| Compound | Case | Functional | Remark | Result |
|---|---|---|---|---|
| bare W(110) | reaction MoCl5 → MoCl5* (between the inhibitors) at a full inhibitor layer of ethanol (bound by EtOH → C2H5O* + ½ H2; 6.7 per nm²), less one molecule per cell,, 1.48 nm² cell, gas at 10 Pa | transition-state theory on rev-vdW-DF2//r²SCAN+rVV10 | not checked against measurements; each molecule is taken to wait as the bound ion; from a constrained structure, not a true saddle; the inhibitors move aside, over an unknown barrier; the reference layer relaxed to a lower form; the top may be a constrained point on the way into the layer; with estimated vibrations | log10 kr (reverse reaction, kr in s⁻¹) at 400 °C -6.6; log10 of the reaction probability per impingement at T = 400 °C -0.1 |
| clean TiN(100) surface | reaction [C4H9S]* + WCl5 → Cl* + [C4H9S]WCl4 at a full inhibitor layer of butanethiol (bound by BuSH → C4H9S* + ½ H2; 5.6 per nm²), less one molecule per cell,, surface cell area 1.78 nm², p = 10 Pa | transition-state theory on rev-vdW-DF2//r²SCAN+rVV10 | not checked against measurements; from a constrained structure, not a true saddle; in the adsorbed product the ligand only bridges to the surface; other bonds change too; the reference layer relaxed to a lower form; the top may be a constrained point on the way into the layer; with estimated vibrations | log10 kr (reverse reaction, kr in s⁻¹) at 400 °C 6.3 |
| Ru (0001), bare | reaction [C4H8O3P]H* + RuO4 → [C4H8O3P]ORuO2(OH)* at a full inhibitor layer of butylphosphonic acid (bound by BuPO3H2 → PC4H10O3* + ½ H2; 5.7 per nm²), surface cell area 1.57 nm², p = 10 Pa | transition-state theory on r²SCAN+rVV10 | not checked against measurements; each molecule is taken to wait as the bound ion; the reference layer relaxed to a lower form; with estimated vibrations | log10 kr (reverse reaction, kr in s⁻¹) at 250 °C -5.3; log10 of the reaction probability per impingement at T = 250 °C -6.7 |